SevenNet-l3i5 (machine-learned potential) gives a neutral B interstitial defect (B_i) in MnS (R-3m) (28-atom cell, Mn-rich) a ΔEf of 2.02 eV.